Simulation summary

Sc3In2Se6, (010)-oriented slab, ≈12-Å-thick layer with the outermost In substituted by Bi, indices in the ordered crystal's lattice basis / HISS+SOC / vacuum work function 4.72 eV
Bi2S3 in R-3c, #167, (0001) facet, 12.4 Å slab / r²SCAN+D4 / ionisation energy 4.89 eV
Ta2AuAl in P4mm, (110) surface, 6.0 Å film / HSE (remark: doubtful) / DOS within ~0.2 eV of EF 0.481 states/eV per atom
CaMo2Ge2C in P4/mmm, N substituting for C, 1 in 4 / HSE / energy of substitution -0.91 eV
Sc2Rh4Zn2B in I4/mmm, #139 / r²SCAN / theoretical electronic band gap 0.00 eV
Cu2NiO3 in Pmmn, #59, (010) facet, 4.7 Å slab / DFT-LDA (remark: not the ground state) / theoretical electronic band gap 0.00 eV
MgAl2O4 in Cmcm, Na substituting for Mg, 1 in 6 / r²SCAN / total spin moment ms of the cell 1 μ_B / maximum spin magnetic moment on a single atom 0.302 μ_B
WNi3 in I4/mmm, (100) surface, 8.9 Å film / HISS+SOC / DOS within ~0.2 eV of EF 0.429 states/eV per atom
Y3In4 in R-3, #148, zinc-for-indium substitution (Zn(In)) (8-fold site), substituted fraction x = 1/16 / PET-OMAD-S (machine-learned potential) / energy of substitution 0.29 eV
Mg5TiIr6 in Immm, #71, (001) facet, 19.5 Å slab / HSE / DOS within ~0.2 eV of EF 0.292 states/eV per atom
Ag4Al7 in C2/m, (001) surface, 19.7 Å film / HSE / vacuum work function 4.33 eV
ordered InP0.375Sb0.625 in P4mm, #99 / mBEEF / DOS within ~0.4 eV of EF 0.386 states/eV per atom